First-principles data

At the HISS level, P on Si's site next to P on Si's site in beta-Si3N4 [P63/m] (net spin 1 μB at charge +1 and 0 μB at charge 0, in a metastable form at charge +1) (remark: it has rearranged away from the named sites; one charge is never the lowest (negative U); from an extrapolated curve; such barriers missed their lab check, and real ones can be far lower) shows an Eb,n (classical, CC diagram, q = +1 before capture) of 1.16 eV and a classical activation energy for hole capture at charge 0, from the CC diagram of 0.21 eV.
According to DD-r2SCAN, the tin–copper complex (Sn_{Si}–Cu_{i}) in silicon-I (total magnetic moment 0 μB for q = +1 and 1 μB for q = 0) (remark: from an extrapolated curve; such barriers missed their lab check, and real ones can be far lower) has an Eb,n (classical, CC diagram, q = +1 before capture) of 1.04 eV.
According to HSE06, substitutional phosphorus on the sulfur site in cubic zinc sulfide (total magnetic moment 0 μB for q = +1 and 1 μB for q = 0) (remark: one vibration describes it poorly; such barriers missed their lab check, and real ones can be far lower) has an Eb,n (classical, CC diagram, q = +1 before capture) of 0.00 eV.
At the HSE06 level, the gallium–vacancy complex (Ga_{Si}–v_{Si}) in 4H-silicon carbide (hk configuration on Si sites, total magnetic moment 3 μ_B for q = -2 and 2 μ_B for q = -3) (remark: the spin is unsure; the pair isn't bound at some charges; the carrier changes its orbital on the way; from an extrapolated curve; such barriers missed their lab check, and real ones can be far lower) shows an Eb,n (classical, CC diagram, q = -2 before capture) of 0.02 eV.
According to HISS, a missing aluminum atom in θ-alumina (Al site in a shell of 4 O, mean radius 1.77 Å, charge states -1 and -2 with net moments of 2 μB and 1 μB respectively, the -2 state being metastable) (remark: from an extrapolated curve; such barriers missed their lab check, and real ones can be far lower) has an Eb,n (classical, CC diagram, q = -1 before capture) of 1.55 eV and a classical activation energy for hole capture at charge -2, from the CC diagram of 0.45 eV.
At the r²SCAN level, Si on Y's site in cubic Y2O3 [Ia-3] (on the Y site with 6 O neighbours at a mean 2.28 Å, net spin 1 μB at charge 0 and 0 μB at charge -1, in a metastable form at charge -1) (remark: one charge is never the lowest (negative U); a lower electronic state was found; one charge would lose its carrier to a band; such barriers missed their lab check, and real ones can be far lower) shows an Eb,n (classical, CC diagram, q = 0 before capture) of 0.27 eV and a Marcus activation energy for electron capture by the defect in charge state 0 of 0.26 eV.
At the HISS level, In on Hf's site in HfO2 [Pca21] (net spin 2 μB at charge +1 and 1 μB at charge 0) (remark: the same atoms are lower as another defect; such barriers missed their lab check, and real ones can be far lower) shows a classical activation energy for hole capture at charge 0, from the CC diagram of 0.03 eV and a hole capture barrier from Marcus theory (initial charge state 0) of 0.03 eV.
At the HSE06 level, an interstitial hydrogen atom in cuprite cuprous oxide (overall spin moment 1 μB when the defect charge is 0, 0 μB when it is -1, metastable arrangement when it is 0) (remark: one vibration describes it poorly; from an extrapolated curve; such barriers missed their lab check, and real ones can be far lower) shows a classical activation energy for hole capture at charge -1, from the CC diagram of 1.35 eV.
At the r²SCAN level, Ru on Cd's site in zinc-blende CdTe [F-43m] (net spin 1 μB at charge +1 and 2 μB at charge 0, in a metastable form at charge 0) (remark: the carrier changes its orbital on the way; from an extrapolated curve; such barriers missed their lab check, and real ones can be far lower) shows an Eb,n (classical, CC diagram, q = +1 before capture) of 0.23 eV and a classical activation energy for hole capture at charge 0, from the CC diagram of 0.13 eV.
According to HSE06, a missing aluminum atom in rhombohedral lanthanum aluminate [R-3c] (total magnetic moment 1 μB for q = 0 and 0 μB for q = -1) (remark: the same atoms are lower as another defect; one charge is never the lowest (negative U); such barriers missed their lab check, and real ones can be far lower) has an Eb,n (classical, CC diagram, q = 0 before capture) of 2.12 eV.
At the HISS level, Na on In's site in bixbyite In2O3 [Ia-3] (on the In site with 6 O neighbours at a mean 2.18 Å, net spin 1 μB at charge -1 and 0 μB at charge -2) (remark: one charge is never the lowest (negative U); such barriers missed their lab check, and real ones can be far lower) shows an Eb,n (classical, CC diagram, q = -1 before capture) of 0.04 eV and a Marcus activation energy for electron capture by the defect in charge state -1 of 0.07 eV.
According to HSE06, substitutional palladium on the zirconium site in monoclinic zirconia [P21/c] (overall spin moment 2 μB when the defect charge is +2, 1 μB when it is +1, metastable arrangement when it is +1) (remark: the same atoms are lower as another defect; the host also self-traps holes; such barriers missed their lab check, and real ones can be far lower) has a classical activation energy for hole capture at charge +1, from the CC diagram of 0.08 eV.